Q: What does PBEsol give for the Cl adatom on the (111) surface of Ag (Fm-3m, No. 225) (unreconstructed, with the A step (close-packed, with a square microfacet), on the vicinal (557) surface with terraces 14.1 Å wide, one Cl per 8.6 Å of step, with Cl at the step, in an hcp hollow, bonded to 2 Ag of the terrace and 1 Ag of the step's foot)?
A: The height h above the ideal (unrelaxed) step edge is -0.30 Å, the Δx from the unrelaxed step edge (+x towards the lower terrace) is 3.44 Å and the shortest Cl-Ag interatomic distance is 2.61 Å.

Task: estimate the PBEsol result for the solute element Al at the (111)-oriented free surface of Cu (Fm-3m, No. 225) (unreconstructed, with the A step (close-packed, with a square microfacet), on the vicinal (557) surface with terraces 12.4 Å wide, one Al per 7.6 Å of step, with Al in place of a step-edge Cu atom).
Answer: height h above the ideal (unrelaxed) step edge -0.07 Å, Δx from the unrelaxed step edge (+x towards the lower terrace) -0.08 Å and shortest Al-Cu interatomic distance 2.51 Å

Q: What does PBEsol give for the H adatom on the (110) surface of Mo (Im-3m, No. 229) (unreconstructed, with the step along [1-11], on the vicinal (5 4 -1) surface with terraces 11.5 Å wide, one H per 8.1 Å of step, with H at the step, bonded to 2 Mo of the step's edge)?
A: The height h above the ideal (unrelaxed) step edge is 1.06 Å, the Δx from the unrelaxed step edge (+x towards the lower terrace) is 0.48 Å and the shortest H-Mo interatomic distance is 1.88 Å.

Task: estimate the PBEsol result for the O adatom on the (0001) surface of Ru (P6<sub>3</sub>/mmc, No. 194) (unreconstructed, with the A step (close-packed, with a square microfacet), on the vicinal (01-19) surface with terraces 10.5 Å wide on average, between A and B steps in turn, one O per 8.1 Å of step, with O at the step, bonded to 2 Ru of the step's edge).
Answer: height h above the ideal (unrelaxed) step edge 1.21 Å, Δx from the unrelaxed step edge (+x towards the lower terrace) 0.52 Å and shortest O-Ru interatomic distance 1.90 Å

Task: estimate the PBEsol result for the S adatom on the (111) surface of Ni (Fm-3m, No. 225) (unreconstructed, with the B step (close-packed, with a triangular microfacet), on the vicinal (332) surface with terraces 11.3 Å wide, one S per 7.3 Å of step, with S at the step, in an fcc hollow, bonded to 2 Ni of the step's edge and 1 Ni of the terrace).
Answer: height h above the ideal (unrelaxed) step edge 1.51 Å, Δx from the unrelaxed step edge (+x towards the lower terrace) -0.65 Å and shortest S-Ni interatomic distance 2.11 Å

Q: What does PBEsol give for the O adatom on the (111) surface of Rh (Fm-3m, No. 225) (unreconstructed, with the B step (close-packed, with a triangular microfacet), on the vicinal (332) surface with terraces 12.3 Å wide, one O per 8.0 Å of step, with O at the step, in an fcc hollow, bonded to 2 Rh of the terrace and 1 Rh of the step's foot)?
A: The height h above the ideal (unrelaxed) step edge is -0.90 Å, the Δx from the unrelaxed step edge (+x towards the lower terrace) is 2.42 Å and the shortest O-Rh interatomic distance is 1.98 Å.

Q: What does PBEsol give for the S adatom on the (111) surface of Pt (Fm-3m, No. 225) (unreconstructed, with the B step (close-packed, with a triangular microfacet), on the vicinal (332) surface with terraces 12.8 Å wide, one S per 8.3 Å of step, with S at the step, in an hcp hollow, bonded to 1 Pt of the step's edge and 2 Pt of the terrace)?
A: The height h above the ideal (unrelaxed) step edge is 1.56 Å, the Δx from the unrelaxed step edge (+x towards the lower terrace) is -1.64 Å and the shortest S-Pt interatomic distance is 2.25 Å.

Q: What does PBEsol give for the solute element Cd at the (111)-oriented free surface of Pd (Fm-3m, No. 225) (unreconstructed, with the A step (close-packed, with a square microfacet), on the vicinal (557) surface with terraces 13.4 Å wide, one Cd per 8.2 Å of step, with Cd attached to the step as an adatom)?
A: The height h above the ideal (unrelaxed) step edge is 0.02 Å, the Δx from the unrelaxed step edge (+x towards the lower terrace) is 2.29 Å and the shortest Cd-Pd interatomic distance is 2.72 Å.